Calculated properties

Calculations on scheelite-type lutetium vanadate in I4_1/a, tetragonal with PET-OMAD-S (machine-learned potential) yield an elastic constant C44 of 46.55 GPa, a ν_H of 0.308, an isotropic aggregate V_P of 4.998 km/s, a transverse elastic wave velocity in the polycrystal of 2.634 km/s and a Debye temperature derived from elastic moduli of 390.6 K. With DFT (LDA), we obtain for Br1 H1 I1 In1 in R3m, rhombohedral an elastic constant C44 of 3.90 GPa. With PET-OMat-S (machine-learned potential), we obtain for Mo4Al3 in I4/mmm an elastic constant C44 of 96.39 GPa, a ν_H of 0.291, an isotropic aggregate V_P of 6.317 km/s, a transverse elastic wave velocity in the polycrystal of 3.430 km/s and a Debye temperature derived from elastic moduli of 457.1 K. Calculations on Pt3 Ta1 in Pm-3m, cubic with rev-vdW-DF2 yield an elastic constant C44 of 67.28 GPa, a ν_H of 0.381, an isotropic aggregate V_P of 4.277 km/s, a transverse elastic wave velocity in the polycrystal of 1.877 km/s and a Debye temperature derived from elastic moduli of 251.6 K. Calculations on Mo1 V1 in P4/nmm, tetragonal with MACE-MPA-0 (machine-learned potential) yield an elastic constant C44 of 46.68 GPa, a ν_H of 0.375, an isotropic aggregate V_P of 6.504 km/s, a transverse elastic wave velocity in the polycrystal of 2.910 km/s and a Debye temperature derived from elastic moduli of 399.1 K. With DFT (LDA), we obtain for Be1 Na1 Sb1 in P-6m2, hexagonal an elastic constant C44 of 5.96 GPa and a ν_H of 0.275. Calculations on Cd3 Se2 Te3 Zn2 in R3m, rhombohedral with Stillinger-Weber (force field) yield an elastic constant C44 of 22.07 GPa, a ν_H of 0.296, an isotropic aggregate V_P of 3.789 km/s, a transverse elastic wave velocity in the polycrystal of 2.040 km/s and a Debye temperature derived from elastic moduli of 220.3 K. Calculations on Ga2 La1 Pd2 Y1 in P-3m1, trigonal with MACE-MPA-0 (machine-learned potential) yield an elastic constant C44 of 21.83 GPa, a ν_H of 0.353, an isotropic aggregate V_P of 3.713 km/s, a transverse elastic wave velocity in the polycrystal of 1.768 km/s and a Debye temperature derived from elastic moduli of 212.6 K. Calculations on MgSc3Mn2 in P4/mmm with PET-OMat-S (machine-learned potential) yield an elastic constant C44 of 45.50 GPa, a ν_H of 0.268, an isotropic aggregate V_P of 4.634 km/s, a transverse elastic wave velocity in the polycrystal of 2.607 km/s and a Debye temperature derived from elastic moduli of 322.2 K. With PET-OMat-S (machine-learned potential), we obtain for Cu1 In4 Pt1 in I422, tetragonal an elastic constant C44 of 6.85 GPa, a ν_H of 0.420, an isotropic aggregate V_P of 3.297 km/s, a transverse elastic wave velocity in the polycrystal of 1.225 km/s and a Debye temperature derived from elastic moduli of 151.1 K. Calculations on Fe1 Mn1 Nb1 Sn1 in F-43m, cubic with DFT-HSE06 yield an elastic constant C44 of 145.5 GPa, a ν_H of 0.240, an isotropic aggregate V_P of 6.588 km/s, a transverse elastic wave velocity in the polycrystal of 3.854 km/s and a Debye temperature derived from elastic moduli of 527.6 K. Calculations on Al2 Hf1 Mg1 O6 in R3, rhombohedral with SevenNet-l3i5 (machine-learned potential) yield an elastic constant C44 of 90.43 GPa, a ν_H of 0.276, an isotropic aggregate V_P of 7.207 km/s, a transverse elastic wave velocity in the polycrystal of 4.011 km/s and a Debye temperature derived from elastic moduli of 617.9 K. Calculations on Al1 Cu1 Sc2 in P4/mmm, tetragonal with PET-OMat-S (machine-learned potential) yield an elastic constant C44 of 70.34 GPa, a ν_H of 0.290, an isotropic aggregate V_P of 5.727 km/s, a transverse elastic wave velocity in the polycrystal of 3.113 km/s and a Debye temperature derived from elastic moduli of 391.9 K. Calculations on MgHg4S5 in R3m with PET-OMAD-S (machine-learned potential) yield an elastic constant C44 of 12.70 GPa, a ν_H of 0.386, an isotropic aggregate V_P of 3.412 km/s, a transverse elastic wave velocity in the polycrystal of 1.470 km/s and a Debye temperature derived from elastic moduli of 169.7 K. Calculations on In1 K1 Mg1 Sr1 in F-43m, cubic with DFT-PBEsol yield an elastic constant C44 of 18.85 GPa, an intraband plasma frequency ω_p (isotropic average) of 3.916 eV, a directionally averaged resistivity–mean free path product of 16.24 10⁻¹⁶ Ω m² and a ν_H of 0.321. With PET-OMat-S (machine-learned potential), we obtain for In2Ga3P4As in R3m an elastic constant C44 of 32.09 GPa, a ν_H of 0.259, a calculated Vickers hardness (empirical relation) of 5.470 GPa, an isotropic aggregate V_P of 4.986 km/s, a transverse elastic wave velocity in the polycrystal of 2.844 km/s and a Debye temperature derived from elastic moduli of 327.9 K. With MACE-MPA-0+D3(BJ) (machine-learned potential), we obtain for Al2 Ga1 Lu1 S6 in R3m, rhombohedral an elastic constant C44 of 24.12 GPa, a ν_H of 0.292, an isotropic aggregate V_P of 5.031 km/s, a transverse elastic wave velocity in the polycrystal of 2.725 km/s and a Debye temperature derived from elastic moduli of 331.3 K. Calculations on In1 Li1 Sb1 in P-3m1, trigonal with DFT-PBEsol yield an elastic constant C44 of 21.21 GPa, a ν_H of 0.266, an isotropic aggregate V_P of 3.523 km/s, a transverse elastic wave velocity in the polycrystal of 1.989 km/s and a Debye temperature derived from elastic moduli of 219.0 K. With PET-OMat-S (machine-learned potential), we obtain for As2 Cu2 Pb1 Sr1 in P-3m1, trigonal an elastic constant C44 of 30.27 GPa, a ν_H of 0.267, an isotropic aggregate V_P of 3.852 km/s, a transverse elastic wave velocity in the polycrystal of 2.171 km/s and a Debye temperature derived from elastic moduli of 255.4 K. Calculations on Cs2 I2 K2 O1 in I4/mmm, tetragonal with MACE-MPA-0 (machine-learned potential) yield an elastic constant C44 of 2.04 GPa and a ν_H of 0.293. With PET-MAD-S 1.6 (machine-learned potential), we obtain for Cs1 K2 Rb1 Se2 in P4mm, tetragonal an elastic constant C44 of 6.25 GPa, a ν_H of 0.293, an isotropic aggregate V_P of 2.766 km/s, a transverse elastic wave velocity in the polycrystal of 1.497 km/s and a Debye temperature derived from elastic moduli of 147.2 K. Calculations on B7 P4 Sb3 in R3m, rhombohedral with DFT-PBEsol yield an elastic constant C44 of 100.3 GPa, a ν_H of 0.180, a calculated Vickers hardness (empirical relation) of 16.34 GPa, an isotropic aggregate V_P of 7.655 km/s, a transverse elastic wave velocity in the polycrystal of 4.783 km/s and a Debye temperature derived from elastic moduli of 648.4 K. Calculations on Ag3 Rb3 Sb2 in R-3m, rhombohedral with PET-MAD-S 1.6 (machine-learned potential) yield an elastic constant C44 of 9.23 GPa, a frequency of the highest optical mode at Γ in the computed cell of 194.9 cm⁻¹, a ν_H of 0.332, an isotropic aggregate V_P of 2.349 km/s, a transverse elastic wave velocity in the polycrystal of 1.177 km/s and a Debye temperature derived from elastic moduli of 121.3 K. With SevenNet-l3i5 (machine-learned potential), we obtain for Ti2W2CN in I-4m2 an elastic constant C44 of 64.22 GPa, a ν_H of 0.316, an isotropic aggregate V_P of 5.284 km/s, a transverse elastic wave velocity in the polycrystal of 2.741 km/s and a Debye temperature derived from elastic moduli of 393.8 K.